First-principles data

| Compound | Case | Functional | Remark | Result |
|---|---|---|---|---|
| reaction N2H4* → 2 NH2* on Ir(111) precovered with 1.9 hfac per nm² | 1.61 nm² cell, hfac: hexafluoroacetylacetonate | harmonic transition-state theory on RPBE//rev-vdW-DF2 | the barrier may be too low, as DFT didn't follow the whole path; any barrier to entering the layer is left out | log10 of the reactive sticking coefficient at 300 °C, neglecting site blocking by the layer -1.2 |
| gas-phase ion-pair formation e⁻ + TeCl(NEt2) → Te(NEt2)⁺ + Cl⁻ + e⁻ | - | B2GP-PLYP-D3(BJ)//ωB97X-D3(BJ) | not checked against measurements; a ground state's spin is unsure | Eth (thermochemical, 0 K) 6.39 eV |
| β-Si3N4(10-10) covered with NH2 (4.5 nm⁻²) and NH (4.5 nm⁻²) | band of the Si-N stretch of NH2 bonded to Si (2 modes per cell) at the reacting site after the step N-H* + HfCl4 → N-HfCl3* + HCl, 1.3 nm² supercell | rev-vdW-DF2 | the product may have lower forms | mean bond distance of the stretching bonds 1.743 Å |
| amorphous In2O3 | In atom (bonded to 6 O; 3.71 Å from the defect) at interstitial H (charge -1; as a hydroxyl; nearest metals In at 2.6 Å, In at 2.7 Å, In at 2.7 Å, In at 2.9 Å and In at 2.9 Å) | HSE06 on r2SCAN geometries | such values missed their lab check, which had only other elements; a learned potential made the glass; metals trap two of the electrons, and in HSE06 such forms are almost never as stable as charge +1; includes a lasting rearrangement of the glass | ¹¹⁵In nuclear quadrupole coupling constant (C_Q) 126 MHz |